Computed values

- baddeleyite-type HfO2, F(O)–In(Hf) pair, charge -1, spin 1/2, on the O site with 3 Hf at a mean 2.08 Å, about C1 symmetry, nucleus: O with 3 Hf at 2.10 to 2.16 Å and 1 In at 2.33 Å, 2.33 Å from the atom with the most spin: DD-PBE0 on HSE06 geometries (remark: this charge is never the stable one) isotropic ¹⁷O hyperfine constant A_iso -117 MHz, ¹⁷O anisotropic HFCC A_aniso (A∥ = A_iso + 2A_aniso) -6.47 MHz, ¹⁷O NQCC -0.54 MHz, net spin within the atom's Voronoi cell 0.075 electrons